{"compound": "CsRbLi₄Cl₆", "space_group": "C2/m", "system": "+1% biaxial strain in the (001) plane", "method": "PBE", "electron effective mass m* [m_0]": 0.44}
{"compound": "wurtzite MgTe", "system": "+3% biaxial strain in the (10-10) plane, other dimensions held", "method": "PBEsol", "electron effective mass m* [m_0]": 0.16}
{"compound": "cubic perovskite SrSnO₃", "method": "PBEsol", "electron effective mass m* [m_0]": 0.20}
{"compound": "TiNiP₂S₆", "space_group": "C2", "method": "PBEsol", "remark": "doubtful", "electron effective mass m* [m_0]": 1.28}
{"compound": "thortveitite-type In₂Ge₂O₇", "space_group": "C2/m", "system": "+2% uniaxial strain along [010], other dimensions held", "method": "rev-vdW-DF2", "electron effective mass m* [m_0]": 0.23}
{"compound": "Ga₂AlN₃", "space_group": "P3m1", "system": "-3% uniaxial strain along [11-20], other dimensions held", "method": "PBEsol", "electron effective mass m* [m_0]": 0.24}
{"compound": "Ba₂TiSnO₆", "space_group": "Pmm2", "system": "at 3 GPa", "method": "PBE", "electron effective mass m* [m_0]": 0.36}
{"compound": "HfMoO₅", "space_group": "Pm", "system": "+1.5% biaxial strain in the (001) plane, other dimensions held", "method": "PBEsol", "remark": "doubtful", "electron effective mass m* [m_0]": 1.25}
{"compound": "CsRbSnBr₂Cl₄", "space_group": "I4̄m2", "method": "GLLB-SC", "electron effective mass m* [m_0]": 0.67}
{"compound": "cubic Cs₃Sb", "system": "+2.4% uniaxial strain along [110]", "method": "RPBE", "electron effective mass m* [m_0]": 0.21}
{"compound": "In₄Ga₃AlN₈", "space_group": "Pm", "system": "+3% shear strain between [001] and [010]", "method": "AM05", "electron effective mass m* [m_0]": 0.08}
{"compound": "PbB2SnO6", "space_group": "R-3", "method": "PW91", "electron effective mass m* [m_0]": 0.52}